| Formula | Space group | Functional | Largest lasting magnetic moment of any d shell in the paramagnetic regime [μB] | Maximum equal-time d-shell moment [μB] | Effective mass enhancement |
|---|---|---|---|---|---|
| MgY2Pd3 | P4/mmm | PBEsol+DMFT | 0.012 | 0.741 | 1.006 |